DFT results

Q: What does DFT-PBEsol give for NaBaBi in P-62m (biaxially strained by +2.25% in the (0001) plane)?
A: The ε_zz (z normal to the (0001) plane) is -1.386 %.

Q: What does DFT-PBEsol give for α-chromic oxide (biaxially strained by +1% in the (0001) plane)?
A: The ε_zz (z normal to the (0001) plane) is -1.101 %.

Q: What does DFT-PBE give for 2H delafossite copper(I) gallium oxide (biaxially strained by -0.8% in the (0001) plane)?
A: The ε_zz (z normal to the (0001) plane) is 0.329 %.

Task: estimate the DFT-PBEsol result for Co3Ni4Cu3 in P3m1 (biaxially strained by -1% in the (0001) plane).
Answer: ε_zz (z normal to the (0001) plane) 0.627 %

Q: What does PBE+D3(BJ) give for InGa3TeSe3 in P3m1 (biaxially strained by +0.75% in the (0001) plane)?
A: The ε_zz (z normal to the (0001) plane) is -0.440 %.

Task: estimate the DFT-r2SCAN result for hexagonal close-packed iridium (biaxially strained by -1% in the (0001) plane).
Answer: ε_zz (z normal to the (0001) plane) 0.857 %

Q: What does DFT-PBEsol give for TaSiC2 in P6_3mc (biaxially strained by +1.2% in the (0001) plane)?
A: The ε_zz (z normal to the (0001) plane) is -0.885 %.

Q: What does DFT-PBE give for InGa2AlO6 in R3 (biaxially strained by +1% in the (0001) plane)?
A: The ε_zz (z normal to the (0001) plane) is -0.689 %.